α-quartz SiO2 (space group P3221), Ge on Si's site next to Sn on Si's site, charge 0
functional: r²SCAN
Q_Si (Bader, single atom at r = 3.5 Å from the defect centre): 3.25 e
Q_Si (Bader, single atom at r = 3.6 Å from the defect centre): 3.25 e
Q_Si (Bader, single atom at r = 3.8 Å from the defect centre): 3.25 e
Q_Si (Bader, single atom at r = 4.0 Å from the defect centre): 3.25 e
Q_Si (Bader, single atom at r = 4.1 Å from the defect centre): 3.25 e
Q_O (Bader, single atom at r = 4.3 Å from the defect centre): -1.63 e

Si(100)-(2×1), with one OH and one H on each dimer, and every OH on the same side of the row, surface Si atom (bonded to O and 2 Si, and to O of the adsorbate; 1.4 Å below the adsorbate-free surface's top heavy atom) beside reacted butanal (inserted into a surface Si-Si bond), coverage 0.85 per nm²
functional: r2SCAN on r2SCAN+rVV10 geometries
remark: other products may be lower
Bader charge on Si in the ground state: 1.67 e
Si Bader charge (core-hole state, incl. hole charge): 0.87 e